DFT results

| compound | case | method | remark | result |
|---|---|---|---|---|
| the reaction cyclo[CH2CH2CH2CH2CHCH]* → cyclo[CH2CH2CH2CHCHCH]* + H* on Ir(111) | - | rev-vdW-DF2 | not checked against measurements | reaction energy with each species adsorbed separately -0.57 eV |
| bare Mo(110) | reaction MoO2Cl2 → MoOCl2* + O* at a full inhibitor layer of acetylacetone (enol) (bound by Hacac → C5H7O2* + ½ H2; 3.3 per nm²), 1.54 nm² cell | rev-vdW-DF2//r2SCAN+rVV10 | not checked against measurements; the inhibitors move aside, over an unknown barrier | reaction energy from the separated reactants to the adsorbed products -1.66 eV |
| the reaction Ti(NH2)F2* → TiF2* + NH2* on N/Ti-terminated TiN(100) | - | r2SCAN+rVV10//rev-vdW-DF2 | this method puts whole depositions too far uphill | reaction energy with each species adsorbed separately 1.07 eV |
| the reaction CH3CH(CH3)NH2* → CH3CH(CH3)NH* + H* on Si-terminated CoSi2(111) | - | r2SCAN+rVV10//rev-vdW-DF2 | not checked against measurements | reaction energy with each species adsorbed separately -0.44 eV |
| amorphous Si3N4 with 4.3 NH2 and 4.3 NH per nm² | reaction [C2H3O2]* + MoO2(acac)2 → acac* + [C2H3O2]MoO2(acac) (MoO2(acac)2 = bis(acetylacetonato)dioxomolybdenum) at a full inhibitor layer of acetic acid (bound by AcOH + NH2* → C2H3O2* + NH3; 4.3 per nm²), less one molecule per cell,, 1.16 nm² cell | rev-vdW-DF2//r2SCAN+rVV10 | not checked against measurements; its edge-sharing tetrahedra may be unusually reactive; one patch of a glass that a learned potential made; the slab has a lower form | ΔE$_{r}$ for non-interacting reactants going to non-interacting products 0.56 eV |
| elementary reaction chain-C6* → CCCC* + C2* on CoAl(110) (Al/Co termination) | chain-C6: a chain of bare carbon atoms | RPBE//rev-vdW-DF2 | not checked against measurements; the program warned about an electronic state | reaction energy with each species adsorbed separately 0.31 eV |
| chlorine loss from adsorbed SiCl$_{3}$F (SiCl$_{3}$F* → SiCl$_{2}$F* + Cl*) on the Mo/Si-terminated (110) slab of tetragonal MoSi$_{2}$ | - | rev-vdW-DF2 | not checked against measurements | reaction energy with each species adsorbed separately -0.37 eV |
| I loss from cyclo[C(CH$_{2}$CH$_{3}$)(SiI$_{2}$)CHCHCHCH]* to the surface, giving cyclo[C(CH$_{2}$CH$_{3}$)(SiI)CHCHCHCH]* + I*, on Ni/Si-terminated NiSi(111) | - | RPBE//rev-vdW-DF2 | not checked against measurements | reaction energy with each species adsorbed separately -0.60 eV |
| amorphous HfO2 with 6.7 OH per nm² | reaction MoCl5 → MoCl4* + Cl* at a full inhibitor layer of 3-hexyne (bound by hexyne + H* → C6H11*; 2.5 per nm²), 1.19 nm² cell | rev-vdW-DF2//r2SCAN+rVV10 | not checked against measurements; in the adsorbed product the ligand only bridges to the surface; includes a rearrangement of the surface; one patch of a glass that a learned potential made | reaction energy from the separated reactants to the adsorbed products -1.21 eV |
| bare W(110) | reaction Ta(NtBu)(NMe2)3 → Ta(NtBu)(NMe2)2* + NMe2* (Ta(NtBu)(NMe2)3 = (tert-butylimido)tris(dimethylamido)tantalum) at a full inhibitor layer of aniline (bound by aniline → C6H6N* + ½ H2; 2.0 per nm²), less one molecule per cell,, 1.48 nm² cell | r2SCAN+rVV10 | not checked against measurements | reaction energy from the separated reactants to the adsorbed products -2.36 eV |
| the reaction NH3* + F* → NH2* + HF* on Si-terminated MnP-type RhSi(011) (axes b < a < c) | - | r2SCAN+rVV10//rev-vdW-DF2 | not checked against measurements | reaction energy with each species adsorbed separately 1.71 eV |
| bare Co(0001) | reaction MoO2Cl2 → MoO2Cl* + Cl*, 0.84 nm² cell | r2SCAN+rVV10 | not checked against measurements | reaction energy to the adsorbed products relative to the separated reactants (annealed surface) -3.24 eV |